DFT results

Formula & Symmetry & System & Theory & Remark & Result \\
\hline
gallium antimonate & P2/c, no. 13 & - & r2SCAN & - & cell volume per atom 10.6 Å3/atom \\
EuHCl & P4/nmm & - & r2SCAN & - & maximum local magnetic moment 6.71 μB; magnetisation μ0M 1.46 T; energy advantage of parallel spin alignment over the best alternative arrangement 2 meV per magnetic atom \\
LuPdTe & F-43m, no. 216 & - & PBEsol, harmonic & - & minimum PBEsol ω_opt at Γ (< 0 if imaginary) 109 cm-1; PBEsol maximum zone-center phonon frequency without the nonanalytic term 131 cm-1; min ωph(q) over cell-doubling q (PBEsol, < 0 if imaginary) -23 cm-1; largest imaginary phonon frequency from PBEsol (shown as negative, 0 if none) -23 cm-1; PBEsol highest phonon frequency ω_max 144 cm-1 \\
Tb2ThNi2 & C2/m, no. 12 & hydrogen at an interstitial site (H_i) & r2SCAN & 4f moments left out & binding energy Eb of one inserted H atom 0.81 eV; ΔV on adding one H atom 5.4 Å³; change in total magnetic moment of the cell on adding one H atom 0.59 μB \\
LAU-framework GeO2 at a temperature of 202 K and a pressure of 1 bar & - & 10% Kr/Ar feed & VASP (PBE-TS) & - & selectivity S 17.9 \\
4H-SiC, doped with 10^18.82 cm⁻³ Al, grown at 1600 °C with anion share 1 & - & - & HSE06 with charged-cell correction & - & acceptor energy level 0.213 eV \\
Ba2Sr2Pd11Cd2 & R-3m, no. 166 & (0001)-oriented surface & r2SCAN & - & workfunction 1.63 eV \\
Mg2Ir & Pnma & - & r2SCAN & - & E_form -0.32 eV/atom \\
MgCuAl & Imma, no. 74 & (101)-oriented surface & RPBE & - & RPBE adsorption energy of H 0.08 eV; DFT-RPBE CH3 adsorption energy 0.72 eV; ΔE_H* − ΔE_CH3* from RPBE -0.64 eV \\
EuCu & Pm-3m, no. 221 & - & r2SCAN & - & cell volume per atom 23.4 Å3/atom \\
Li3LuI6 & C2, no. 5 & - & r2SCAN+rVV10 & - & theoretical Eg 3.57 eV \\
tetragonal sodium thioantimonate & - & - & HSE06 & - & theoretical Eg 3.10 eV \\